DFT results

Ti2Mo2N3 (space group I4/mmm), (100) surface, t_film = 4.2 Å
functional: PBEsol
work function: 3.2 eV

FeCo3Pd3 (space group Imm2), (100) surface, 6.6 Å film
functional: PBEsol
work function: 4.5 eV

YbPb (space group P4/mmm), (110) surface, t_film = 5.0 Å
functional: HSE06
work function: 2.8 eV

PbSnSe2 (space group R-3m), (11-20) surface, t_film = 6.4 Å
functional: HISS
remark: doubtful
work function: 4.2 eV

CuBiO3, (100) film, about 10 Å thick (on the ordered crystal's own axes), with P for the outermost Bi
functional: PBEsol
work function: 6.5 eV

BaAgCrTe3 (space group P21/m), (001) surface, t_film = 9.5 Å
functional: WC
work function: 5.0 eV

Mg3Y4Ru2 (space group P2/m), (110) surface, t_film = 13.6 Å
functional: SG4
work function: 3.1 eV

AgCu7, (100) film, about 7 Å thick, with Rh for the outermost Ag
functional: mBEEF
work function: 4.6 eV

Y6GaSn2 (space group P-62m), (10-10) surface, t_film = 14.2 Å
functional: optB88-vdW
work function: 2.4 eV

YNb2B6 (space group P6/mmm), (10-10) surface, t_film = 4.7 Å
functional: HSE06
work function: 4.9 eV

Sr2PdAg (space group P21/m), (010) surface, t_film = 6.9 Å
functional: PBEsol
work function: 3.0 eV

Ba6Pd2Zn, (11-20)-cut slab, about 8 Å thick, orientation given in the ordered crystal's axes, with lanthanum in place of the outermost barium
functional: PBEsol
work function: 2.4 eV

NpSi (space group Cmcm), (001) surface, t_film = 17.0 Å
functional: r²SCAN+SOC
work function: 4.2 eV

TiNb2Zn6 (space group P6/mmm), (10-10) surface, 12.6 Å film
functional: r²SCAN
work function: 4.8 eV

KTl, (11-20) film, about 11 Å thick, with Ga for the outermost Tl
functional: PBEsol
work function: 2.5 eV

Sc4IrCu2In (space group R-3m), (11-20) surface, t_film = 7.0 Å
functional: HSE06
work function: 3.7 eV